- t-Hf₀.₅Zr₀.₅O₂ (space group P42/nmc) with uncompensated vacancies on 1.56% of the O sublattice, Hf₁₆Zr₁₆O₆₃ SQS supercell, one configuration, matched to the polar phase's (001) plane at 0% biaxial strain, own lowest-energy orientation: r2SCAN+rVV10 average Bader charge per Hf atom 2.74 e, average Bader charge per Zr atom 2.62 e, average Bader charge per O atom -1.36 e
- polar orthorhombic (Pca21) Hf0.5Zr0.5O2, (101) film at +3% biaxial strain, one quasi-random Hf16Zr16O64 cell: r2SCAN+rVV10 average Bader charge per Hf atom 2.74 e, average Bader charge per Zr atom 2.69 e, average Bader charge per O atom -1.36 e
- substoichiometric antipolar Pbca HfO₂ missing 1.56% of its oxygen atoms, with the vacancies uncompensated, relaxed lattice, Hf₃₂O₆₃ simulation cell: r2SCAN+rVV10 average Bader charge per Hf atom 2.69 e, average Bader charge per O atom -1.37 e
- substoichiometric antipolar Pbca HfO₂ missing 4.69% of its oxygen atoms, with the vacancies uncompensated, relaxed lattice, Hf₃₂O₆₁ simulation cell: r2SCAN+rVV10 average Bader charge per Hf atom 2.61 e, average Bader charge per O atom -1.37 e
- HfB2 (P6/mmm): DFT (r2SCAN) mean net Bader charge per Hf atom 1.70 e, mean net Bader charge per B atom -0.85 e
- antipolar orthorhombic (Pbca) HfO2, clamped to the polar phase's (101) plane at 0% biaxial strain, in its own lowest orientation: r2SCAN+rVV10 average Bader charge per Hf atom 2.73 e, average Bader charge per O atom -1.37 e
- tetragonal (P42/nmc) HfO2 with N on 1.56% of the anion sites and F on 1.56% of the anion sites, relaxed lattice, Hf₃₂O₆₂NF simulation cell: r2SCAN+rVV10 average Bader charge per Hf atom 2.73 e, average Bader charge per O atom -1.37 e, average Bader charge per F atom -0.81 e, average Bader charge per N atom -1.75 e
- m-HfO₂ (space group P21/c) with uncompensated oxygen vacancies at 1.56% of oxygen sites, in its most stable orientation for a coherent match to the (001) plane of the polar polymorph under 0% biaxial strain, Hf₃₂O₆₃ supercell: r2SCAN+rVV10 average Bader charge per Hf atom 2.68 e, average Bader charge per O atom -1.36 e
- m-Hf₀.₅Zr₀.₅O₂ (space group P21/c) with uncompensated oxygen vacancies at 3.12% of oxygen sites, cell and ions relaxed to zero stress, single Hf₁₆Zr₁₆O₆₂ SQS cell: r2SCAN+rVV10 average Bader charge per Hf atom 2.72 e, average Bader charge per Zr atom 2.53 e, average Bader charge per O atom -1.35 e
- antipolar orthorhombic (Pbca) Hf0.5Zr0.5O2 with uncompensated vacancies on 1.56% of the O sites, stress-free, one quasi-random Hf16Zr16O63 cell: r2SCAN+rVV10 average Bader charge per Hf atom 2.73 e, average Bader charge per Zr atom 2.61 e, average Bader charge per O atom -1.36 e
- monoclinic (P21/c) Hf0.5Zr0.5O2 with S on 6.25% of the anion sites, cell and ions relaxed to zero stress, single Hf₁₆Zr₁₆O₆₀S₄ SQS cell: r2SCAN+rVV10 average Bader charge per Hf atom 2.70 e, average Bader charge per Zr atom 2.64 e, average Bader charge per O atom -1.35 e, average Bader charge per S atom -1.15 e
- non-polar orthorhombic (Pbcn) Hf0.5Zr0.5O2 with S on 3.12% of the anion sites, stress-free, one quasi-random Hf16Zr16O62S2 cell: r2SCAN+rVV10 average Bader charge per Hf atom 2.71 e, average Bader charge per Zr atom 2.69 e, average Bader charge per O atom -1.36 e, average Bader charge per S atom -1.18 e
- anion-doped polar o-Hf₀.₅Zr₀.₅O₂ with 6.25% of the anion sites occupied by N and 3.12% of the O sites vacant as charge compensation, cell and ions relaxed to zero stress, single Hf₁₆Zr₁₆O₅₈N₄ SQS cell: r2SCAN+rVV10 average Bader charge per Hf atom 2.70 e, average Bader charge per Zr atom 2.66 e, average Bader charge per N atom -1.77 e, average Bader charge per O atom -1.36 e
- m-Hf₀.₇₅Zr₀.₂₅O₂ (space group P21/c) with uncompensated oxygen vacancies at 1.56% of oxygen sites, cell and ions relaxed to zero stress, single Hf₂₄Zr₈O₆₃ SQS cell: r2SCAN+rVV10 average Bader charge per Hf atom 2.72 e, average Bader charge per Zr atom 2.54 e, average Bader charge per O atom -1.36 e
- anion-doped polar o-Hf₀.₅Zr₀.₅O₂ with 9.38% of the anion sites occupied by N and 4.69% of the O sites vacant as charge compensation, cell and ions relaxed to zero stress, single Hf₁₆Zr₁₆O₅₅N₆ SQS cell: r2SCAN+rVV10 (remark: a more distorted form of the stress-free polar phase is lower) average Bader charge per Hf atom 2.69 e, average Bader charge per Zr atom 2.63 e, average Bader charge per O atom -1.36 e, average Bader charge per N atom -1.74 e
- polar orthorhombic (Pca21) HfO2 with Se on 6.25% of the anion sites, relaxed lattice, Hf₃₂O₆₀Se₄ simulation cell: r2SCAN+rVV10 average Bader charge per Hf atom 2.68 e, average Bader charge per O atom -1.36 e, average Bader charge per Se atom -1.06 e